Computed values

[r2SCAN + transition-state theory with a kT/h prefactor] near-interface trivalent silicon (two Si back bonds, one O back bond), HfO2/SiO2 bilayer on Si(001), 0.5 Å into the Si from interface 4, the lower (001) face of Si against SiO2, total charge 0, reaction: Si-H + H2S → Si-SH + H2 (remark: one path at one site in one model; the products have a lower arrangement; not checked against measurements): log10 of the reverse-reaction rate per second with zero-point vibrational energy correction, 125 °C = 0.4, log10 of the reverse-reaction rate per second with zero-point vibrational energy correction, 400 °C = 5.7
[ωB97M-V//ωB97X-D3(BJ)] gas-phase dissociation IrMe(CO)4⁺ → IrMe(CO)3⁺ + CO (remark: not checked against measurements; far from the other functionals): E_diss at 0 K = 1.24 eV
[r2SCAN] rhombohedral ZnInGaO4 (R3m), Si_i center (remark: the guest may have taken a host atom's site; this charge state isn't settled): Bader charge on Si for defect charge state q = +4 = 3.30 e, Bader charge on Si for defect charge state q = +3 = 3.30 e
[B2GP-PLYP-D3(BJ)//ωB97X-D3(BJ)] the gas-phase dissociative ionization e⁻ + nacnac → CH3NC(CH3)CHC(CH3)N + CH3⁺ + 2 e⁻, parent molecule: the neutral radical of the N,N'-dimethyl-2,4-pentanediiminato ligand (remark: not checked against measurements; spin-contaminated): thermodynamic threshold energy at 0 K = 12.72 eV
[B2GP-PLYP-D3(BJ)//ωB97X-D3(BJ)] gas-phase EI fragmentation pathway IrCl4 + e⁻ → IrCl3 + Cl⁺ + 2e⁻ (remark: not checked against measurements): thermodynamic threshold energy at 0 K = 15.14 eV
[ωB97M-V//ωB97X-D3(BJ)] gas-phase EI fragmentation pathway PdF4 + e⁻ → PdF3 + F⁺ + 2e⁻ (remark: not checked against measurements): thermodynamic threshold energy at 0 K = 18.84 eV
[harmonic transition-state theory on RPBE//rev-vdW-DF2] the reaction CH3C(CH2)CH3* → CH3C(CH)CH3* + H* on Ru(0001): log10(kf/s⁻¹) at 200 °C = 11.3, log10(kf/s⁻¹) at 300 °C = 11.6, log10(kf/s⁻¹) at 400 °C = 11.8, log10(k_rev/s⁻¹) at 300 °C, per site at unit coverages = 7.8, log10 of the reaction probability per gas-surface collision at 300 °C = -4.6
[PBEsol] θ-TaN, vacancy-assisted diffusion of substitutional Zn on Ta sites, path: the lowest for long-range travel within one plane (remark: a doubtful electronic state; not checked against measurements): migration energy ΔEm = 3.05 eV, migration volume ΔVm = ∂Em/∂P = 3.0 Å3, rate of change of the diffusion barrier with equibiaxial tensile strain in the (001) plane = -172 meV/%, lowest (signed) strain coefficient of the migration energy among orientations, under uniaxial tension along [100] = -97 meV/%, upper limit over orientations of the slope of hopping barrier versus tensile strain, uniaxial loading along [100] = 12 meV/%
[DD-PBE0 on HSE06 geometries] β-Si3N4, Si_N center, charge +2, spin 1/2, on the N site with 3 Si at a mean 1.73 Å, about C1 symmetry, nucleus: N with 3 Si at 1.68 to 1.75 Å, 3.03 Å from the atom with the most spin: ¹⁴N isotropic hyperfine coupling constant = 17.8 MHz, ¹⁴N anisotropic hyperfine constant b (A∥ = a + 2b) = 5.15 MHz, ¹⁴N nuclear quadrupole coupling constant = -1.70 MHz, net spin within the atom's Voronoi cell = 0.094 electrons
[transition-state theory on PBEsol with r2SCAN+rVV10's prefactor] a single Cu adatom on Cu(111) with a quarter monolayer of I (remark: not checked against measurements; the added element's arrangement is assumed): per-path rate constant for hopping in the lowest-barrier direction at 25 °C = 2.1e+10 s⁻¹, per-path rate constant for hopping in the lowest-barrier direction at 100 °C = 5.3e+10 s⁻¹
[LAK on r2SCAN geometries] non-crystalline In-Ga oxide of metal composition In:Ga = 3:1, In atom (bonded to 6 O; 3.74 Å from the defect) at an O vacancy holding two H (charge +2; as one H on metal and a hydroxyl; the missing O was bonded to 1 In and 2 Ga; nearest metals Ga at 1.7 Å, Ga at 2.2 Å, In at 2.4 Å, In at 3.2 Å and Ga at 3.4 Å) (remark: such values missed their lab check, which had only other elements; a learned potential made the glass; includes a lasting rearrangement of the glass): quadrupole coupling constant C_Q of ¹¹⁵In = -228 MHz
[rev-vdW-DF2] CHC adsorbed on Si-terminated tetragonal MoSi2(112) (remark: this method missed its lab check): E_form using CH4 gas and H2 gas as references = 2.46 eV